Calculations on a (01-12)-oriented Sc3Hf5N8 surface (R-3m) with the study of adsorption in HSE06 (starting from r2SCAN's structures) (remark: on one of two sides that nearly tie) yield a hybrid-DFT (HSE06) adsorption energy for *H of -0.60 eV.
Calculations on a (010)-oriented NiP surface (Pbca) with the study of adsorption in HSE06 (starting from r2SCAN's structures) yield a hybrid-DFT (HSE06) adsorption energy for *H of -0.47 eV, a HSE06 adsorption energy of CO of -0.80 eV and a HSE06 adsorption energy difference E_ads(H) − E_ads(CO) of 0.34 eV.
With the study of adsorption in HSE06 (starting from r2SCAN's structures), we obtain for a (0001)-oriented Zr2TaSn2C2 surface (P-3m1) a hybrid-DFT (HSE06) adsorption energy for *H of 0.02 eV.
Calculations on a (102)-oriented ZnAl2SnAs4 surface (I-42m) (slab: large) with the study of adsorption in HSE06 (starting from r2SCAN's structures) yield a hybrid-DFT (HSE06) adsorption energy for *H of -0.14 eV.
Calculations on the (010) surface of Cu2ZnGeSe2S2 (Pmn21) with the study of adsorption in HSE06 (starting from r2SCAN's structures) yield a hybrid-DFT (HSE06) adsorption energy for *H of 1.15 eV.
With the study of adsorption in HSE06 (starting from r2SCAN+rVV10's structures), we obtain for a (010)-oriented ZnIn2SiP4 surface (Pc) a hybrid-DFT (HSE06) adsorption energy for *H of 0.23 eV.
Calculations on a (100)-oriented Ga2Al5IrO12 surface (P-1) with the study of adsorption in HSE06 (starting from r2SCAN's structures) yield a hybrid-DFT (HSE06) adsorption energy for *H of 1.96 eV.
Calculations on the (101) surface of Mg4CdO5 (C2/m) with the study of adsorption in HSE06 (starting from r2SCAN's structures) yield a hybrid-DFT (HSE06) adsorption energy for *H of 0.60 eV.